First-principles data

Calculations on a neutral Al vacancy in Al2InSc2N5 [No. 166] (40-atom cell, chemical potentials of the pure elements) with PBEsol yield a formation energy of 7.68 eV.